First-principles data

Zn3In2Te6 (space group C2) (temperature: 900, bands: hse06, carriers: holes, doping: 19) was studied in phonons at Γ and the response to a field (r²SCAN+rVV10), where its static relative permittivity supplied to AMSET equals 11.5 and its effective polar-optical-phonon (POP) energy equals 20 meV. Sr4BiNTe (space group I4mm) was studied in phonons at Γ and the response to a field (r²SCAN+rVV10), where its static relative permittivity supplied to AMSET equals 17.6 and its effective polar-optical-phonon (POP) energy equals 24 meV. Within phonons at Γ and the response to a field (r²SCAN), α-Zn2V2O7 (space group C2/c) is found to have a static relative permittivity supplied to AMSET of 9.4 and an effective polar-optical-phonon (POP) energy of 63 meV. Within phonons at Γ and the response to a field (r²SCAN), ScInS3 (space group I41/amd) (temperature: 600, bands: hse06, carriers: electrons, doping: 19) is found to have a static relative permittivity supplied to AMSET of 13.0 and an effective polar-optical-phonon (POP) energy of 40 meV. Within phonons at Γ and the response to a field (r²SCAN+rVV10), BaCu2Se2 (space group Pnma) is found to have a static relative permittivity supplied to AMSET of 15.9 and an effective polar-optical-phonon (POP) energy of 20 meV. Within phonons at Γ and the response to a field (r²SCAN+rVV10), Mg3CdSe4 (space group P-43m) is found to have a static relative permittivity supplied to AMSET of 7.3 and an effective polar-optical-phonon (POP) energy of 34 meV. Pb2Sb2Te4S (space group P-3m1) was studied in phonons at Γ and the response to a field (r²SCAN+rVV10), where its static relative permittivity supplied to AMSET equals 166.8 and its effective polar-optical-phonon (POP) energy equals 19 meV. KBaSb (space group P-62m) was studied in phonons at Γ and the response to a field (r²SCAN+rVV10), where its static relative permittivity supplied to AMSET equals 19.4 and its effective polar-optical-phonon (POP) energy equals 13 meV. Ta2Pd3Se8 (space group Pbam) was studied in phonons at Γ and the response to a field (r²SCAN+rVV10), where its static relative permittivity supplied to AMSET equals 14.9 and its effective polar-optical-phonon (POP) energy equals 15 meV. Within phonons at Γ and the response to a field (r²SCAN+rVV10), Sn2SiTe6 (space group C2/c) (temperature: 600, bands: hse06, carriers: holes, doping: 19) is found to have a static relative permittivity supplied to AMSET of 14.5 and an effective polar-optical-phonon (POP) energy of 11 meV. chalcopyrite CuAlS2 was studied in phonons at Γ and the response to a field (r²SCAN), where its static relative permittivity supplied to AMSET equals 7.9 and its effective polar-optical-phonon (POP) energy equals 54 meV. ScInTe3 (space group R3m) (temperature: 600, bands: hse06, carriers: electrons, doping: 19) was studied in phonons at Γ and the response to a field (r²SCAN+rVV10), where its static relative permittivity supplied to AMSET equals 14.7 and its effective polar-optical-phonon (POP) energy equals 22 meV. MgZnSi2P4 (space group I-4) was studied in phonons at Γ and the response to a field (r²SCAN), where its static relative permittivity supplied to AMSET equals 10.7 and its effective polar-optical-phonon (POP) energy equals 51 meV. chalcopyrite MgSnAs2 was studied in phonons at Γ and the response to a field (r²SCAN), where its static relative permittivity supplied to AMSET equals 12.1 and its effective polar-optical-phonon (POP) energy equals 31 meV. MgZn4S5 (space group P3m1) was studied in phonons at Γ and the response to a field (r²SCAN+rVV10), where its static relative permittivity supplied to AMSET equals 7.9 and its effective polar-optical-phonon (POP) energy equals 44 meV. Ba2CuScO4 (space group P4/mmm) was studied in phonons at Γ and the response to a field (r²SCAN+U), where its static relative permittivity supplied to AMSET equals 18.2 and its effective polar-optical-phonon (POP) energy equals 47 meV.